Computed values

vdW-DF-cx predicts that HfPdGeSi [No. 31] (constrained to the TiPdGeSi lattice) has a density of states N(E) averaged over approximately E$_F$ ± 0.2 eV of 0.368 states/eV per atom.

DFT (PBEsol) predicts that ordered CdSn$_{0.5}$Ge$_{0.5}$As$_2$ [No. 82] (remark: without LO-TO splitting) has a highest phonon wavenumber at q = 0 (without LO–TO splitting) of 249 1/cm.

HSE06 hybrid DFT gives MgZrNi$_2$ [No. 38] a calculated band gap of 0.0 eV.

DFT-LDA predicts that Ga$_3$Al$_2$N$_4$P [No. 8] (remark: doubtful: it includes the strain energy of another functional's geometry) has a formation energy per atom of -1.0 eV atom⁻¹.

v2-sregTM predicts that NaLi$_2$N [No. 119] has a calculated direct gap E$_g$,dir of 0.504 eV.

DFT (PBEsol) gives RbMgAsBr3Cl3 [P1] an atomic volume of 32 Å³ per atom.

rVV10 predicts that ordered Mg$_{1.5}$Zn$_{0.5}$SnO$_3$ [No. 6] has a minimum optical phonon frequency ω$_{min}$ at the Γ point (imaginary modes negative) of 71.93 1/cm.

DFT (PBEsol) gives Rb2Mg2PSb [P4mm] a minimum optical phonon frequency ω$_{min}$ at the Γ point (imaginary modes negative) of 63.52 1/cm.